Computed values

According to SOGGA, RuPd5 [C2/m] (+1.6% uniaxial strain along [100]) has an average volume per atom of 14.2 A^3/atom.